Within RPA on RPBE's orbitals, for r2SCAN+rVV10's lowest face, CrB-type NiB is found to have a surface energy in the random phase approximation of 1.81 J/m².

HfSe in P-6m2 was studied in RPA on RPBE's orbitals, for r2SCAN+rVV10's lowest face, where its surface energy in the random phase approximation equals 1.60 J/m².

AcB6 in Pm-3m was studied in RPA on RPBE's orbitals, for r2SCAN's lowest face, where its surface energy in the random phase approximation equals 1.67 J/m².

Within RPA on RPBE's orbitals, for r2SCAN's lowest face, Y2AuGe in Amm2 is found to have a surface energy in the random phase approximation of 1.11 J/m².

Within RPA on RPBE's orbitals, for r2SCAN's lowest face, Mg2HfO4 in C2/m is found to have a surface energy in the random phase approximation of 0.82 J/m².

WAl in P4/nmm was studied in RPA on RPBE's orbitals, for r2SCAN's lowest face, where its surface energy in the random phase approximation equals 1.41 J/m².

MgHgO2 in R-3m was studied in RPA on RPBE's orbitals, for r2SCAN+rVV10's lowest face, where its surface energy in the random phase approximation equals 0.54 J/m².

Within RPA on RPBE's orbitals, for r2SCAN+rVV10's lowest face, Ba2ZrSe2S2 in I4/mmm is found to have a surface energy in the random phase approximation of 0.41 J/m².